Simulation summary

r2SCAN+rVV10 gives the reaction Si-CH3 + H2O → Si-OH + CH4 of one molecule with one Si-CH3 bond in hydrogenated amorphous SiCN with 39 atomic percent hydrogen (simulated as Si36N22C28H54) (at one 1.85 Å bond picked for a low product, with the attacked Si bonded to 2 N and 2 C, and the leaving C to 3 H and 1 Si at angles of 108°, 110° and 114° to the bond, with the molecule beside it, before it reacts) (remark: the glass is a bond-switching model) a distance from the attacked Si to the leaving C of 1.85 Å, a distance from the attacked Si to the molecule's O of 5.48 Å, a distance from the molecule's O to the transferred H of 0.97 Å and a distance from the leaving C to the transferred H of 4.45 Å.

r2SCAN+rVV10 predicts that the reaction Si-C + H2O → Si-OH + H-C of one molecule with one Si-C bond in organosilicate glass (SiCOH) with 25% of the bridging O atoms replaced by CH2 (Si32C16O48H32 supercell) (at one 1.87 Å bond picked for a low product, with the attacked Si bonded to 2 O and 2 C, and the leaving C to 2 H and 2 Si at angles of 107°, 111° and 116° to the bond, with the molecule beside it, before it reacts) (remark: the glass is a bond-switching model) has a distance from the attacked Si to the leaving C of 1.87 Å, a distance from the attacked Si to the molecule's O of 4.89 Å, a distance from the molecule's O to the transferred H of 0.97 Å and a distance from the leaving C to the transferred H of 6.27 Å.